Calculated properties

Formula	Symmetry	Case	Functional	Remark	Result
MgNb2Ni3	P4/mmm	-	WC	-	electronic density of states near the Fermi level (within about 0.2 eV) 0.711 states/eV per atom
Ge3SeTe2	P3m1, no. 156	-1.2% biaxial strain parallel to (0001)	LDA	without LO-TO splitting	top zone-centre optical mode 196 cm-1
HfRbCsCl6	F-43m, no. 216	-	HSE06	doubtful: it includes the strain energy of another functional's geometry	ΔH_mix relative to Rb2HfCl6 (R-3) and Cs2HfCl6 (R-3) 1.654 meV/atom
Al4N2PAs	Pmm2, no. 25	-	r2SCAN	-	electronic density of states near the Fermi level (within about 0.2 eV) 0.093 states/eV per atom